Simulation summary

- tetragonal Rb2NaScBr6 (I4/m), S_Br (2-fold site), 1 in 30: r²SCAN+rVV10 substitutional energy 2.9 eV
- rhombohedral PtAu8Ag6 (R-3), (10-11)-oriented surface, 11.7 Å film: PBEsol surface formation energy 1.1 J/m2
- monoclinic BiSb3Se6 (P2_1/m), (010)-oriented surface, 8.0 Å film: HSE06 computed smallest direct gap 1.695 eV
- rhombohedral MgHfN2 (R-3m): r2SCAN mean atomic volume 11 Å3/atom
- orthorhombic HgZnTe2 (C222), neutral Vac_Te (site 2 of 2), 24-atom cell, from the pure elements: r2SCAN ΔE_f 2.0 eV
- Hf2PtSe3Te3, nanosheet: WC EA 4.6 eV
- ScBr2I (C2/m), sheet, 2 layers: rVV10 EA 4.4 eV
- infinite-layer SrCuO2 (P4/mmm), Na_Sr, 1 in 8: HSE12s DOS near E_F (about ±0.4 eV) 0.163 states/eV per atom
- cubic KAt (Fm-3m), (001)-oriented surface, 14.4 Å film: r²SCAN+D3(BJ)-ATM surface formation energy 0.2 J/m2
- monoclinic Pd3PtSi8 (C2/m): HSE06 E_mix (ref. PtSi2 and PdSi2, both Pnnm) 1.488 meV atom⁻¹
- Hf2PdAg3 (P4mm), Cu substituting for Pd, 1 in 4: PBEsol DOS near E_F (about ±0.4 eV) 0.407 states/eV per atom, degree of spin polarisation around E_F 1.11 %, largest on-site spin moment 0.130 μB
- orthorhombic Cd4SSe3 (Pmm2): LDA computed widest band gap in the vicinity of the Fermi level 0.389 eV, computed HOMO-LUMO gap 0.389 eV
- CrP2 (C2/m): OFR2 DOS near E_F (about ±0.2 eV) 0.237 states/eV per atom
- tetragonal Ta3B2 (P4/mbm), Zn_Ta (6-fold site), 1 in 18: HSE06 DOS near E_F (about ±0.4 eV) 0.259 states/eV per atom
- TiMoSe4, As substituting for Se (next to 1 Mo and 2 Ti) in a sheet, 6.25% As: PBEsol DOS near E_F (about ±0.4 eV) 0.603 states/eV per atom
- orthorhombic Ca2Ir2Ga (Immm): r2SCAN DOS near E_F (about ±0.2 eV) 0.389 states/eV per atom